According to GGA-PBEsol, the (100) surface of NbSiSb [P4/nmm] (7.3 Å slab) has a density of states within about 0.2 eV of the Fermi energy of 0.644 states/eV per atom.

According to DFT-LDA, AgInSn [F-43m] has a density of states within about 0.2 eV of the Fermi energy of 0.405 states/eV per atom and an average electron speed at the Fermi level of 11.64 10⁵ m/s.

According to HSE06 hybrid DFT, the (110) surface of TiNi2Ga [P4/mmm] (6.4 Å slab) (remark: doubtful) has a density of states within about 0.2 eV of the Fermi energy of 0.580 states/eV per atom.

According to HSEsol, the (110) surface of Hf2TaIr [P4/mmm] (6.9 Å film) (remark: doubtful) has a density of states within about 0.2 eV of the Fermi energy of 0.942 states/eV per atom.

At the optB86b-vdW level, NbInS2 [P-6m2] shows a density of states within about 0.2 eV of the Fermi energy of 0.359 states/eV per atom and an average electron speed at the Fermi level of 4.307 10⁵ m/s.

At the r2SCAN meta-GGA level, the (010) surface of Pt2Au2Cu3 [P-1] (10.7 Å slab) shows a density of states within about 0.2 eV of the Fermi energy of 0.400 states/eV per atom.

According to r²SCAN+SOC, the (010) surface of Sc2Pt2Ga3Al [Cm] (10.5 Å slab) has a density of states within about 0.2 eV of the Fermi energy of 0.456 states/eV per atom.

At the DFT-LDA level, the (100) surface of Nb3Rh7 [C2/m] (6.9 Å slab) shows a density of states within about 0.2 eV of the Fermi energy of 0.796 states/eV per atom.

According to HSE06 hybrid DFT, the (100) surface of Ni6SnSe2 [I4mm] (7.3 Å slab) has a density of states within about 0.2 eV of the Fermi energy of 0.386 states/eV per atom.

At the HISS level, RuRh3Co2 [P3m1] shows a density of states within about 0.2 eV of the Fermi energy of 0.360 states/eV per atom, a spin polarisation in the vicinity of the Fermi level of -14.17 % and a maximum site-projected spin moment of 2.292 μB.

According to HISS, the (101) surface of Nb2MoGa2 [P4/mbm] (9.3 Å film) has a density of states within about 0.2 eV of the Fermi energy of 0.446 states/eV per atom.

According to GGA-PBEsol, the (110) surface of rutile MoO2 [P42/mnm] (6.5 Å film) has a density of states within about 0.2 eV of the Fermi energy of 0.656 states/eV per atom, a spin polarisation in the vicinity of the Fermi level of -2.70 % and a maximum site-projected spin moment of 0.272 μB.

At the HISS level, Hf2TiTe6 [R-3] shows a density of states within about 0.2 eV of the Fermi energy of 0.086 states/eV per atom.

At the r2SCAN meta-GGA level, Ag2Cu3Al2 [C2/m] shows a density of states within about 0.2 eV of the Fermi energy of 0.255 states/eV per atom.

According to HSE06 hybrid DFT, Zr4ZnIn [C2/m] has a density of states within about 0.2 eV of the Fermi energy of 0.631 states/eV per atom.

According to OFR2, the (100) surface of La3Ni [Pnma] (10.5 Å slab) has a density of states within about 0.2 eV of the Fermi energy of 1.365 states/eV per atom.